DFT results

zirconium(IV) silicate (space group I41/amd), substitutional fluorine impurity at the oxygen site next to a missing silicon atom, charge -3, atom: O with 2 Zr at 1.93 to 1.99 Å, 1.8 Å from the defect by HSE06 ΔSCF on r2SCAN geometries (remark: such values missed their lab check) => O 1s binding energy shift with respect to the pristine bulk -2.92 eV
hydroxylated rutile SnO2(110) (OH_t 4.7 nm⁻², OH_br 4.7 nm⁻²), O atom (in HOZn; bonded to H and Zn; accepting an H bond from O) of the adsorbed product of the step O-ZnEt* + H2O → O-Zn(OH)* + C2H6 (earlier: ZnEt2 binds at O-H and loses Et as C2H6), adsorbed at a surface density of 0.78 × 10¹⁴ per cm² by r2SCAN ΔSCF on r2SCAN+rVV10 geometries (remark: not checked against measurements; the product may have lower forms) => ΔBE(O 1s) vs. gas-phase H2O (reference O bonded to 2 H) -3.62 eV, O 1s XPS shift due to initial-state effects, relative to O with 2 bonded H neighbors in H2O vapor -0.74 eV, O 1s core-level shift minus its initial-state part, relative to O bonded to 2 H in gas-phase H2O -2.88 eV